Calculated properties

| Crystal | Symmetry | Method | Remark | ΔH$_f$ [eV atom⁻¹] |
|---|---|---|---|---|
| Ge$_2$TeS$_2$Se | Cm | PET-OMAD-S+D3(BJ) (machine-learned potential) | doubtful: it relaxed to a cell whose proportions differ from the given one's by over 8% | -0.2 |
| ordered K$_2$S$_{0.5}$Se$_{0.5}$ | C2/m | DFT-LDA | doubtful: it includes the strain energy of another functional's geometry | -1.0 |